Computed values

| Crystal | Space group | Functional | Mean distance d_avg of the 12 nearest atoms from the Sb site [Å] |
|---|---|---|---|
| AgAu3Sb | C2/c | PBEsol | 2.972 |